DFT results

crystal; space group; method; K/G; longitudinal acoustic velocity [km/s]; shear wave velocity [km/s]; Debye velocity [km/s]; Debye characteristic temperature [K]; amorphous limit of the lattice thermal conductivity [W/mK]
AsBaHMg; P3m1; r²SCAN; 1.44; 4.26; 2.56; 2.83; 298; 0.65
Tl2(C2H2O4)(C2O4); P2_1/c; r2SCAN+rVV10; 2.22; 3.07; 1.63; 1.82; 235; 0.66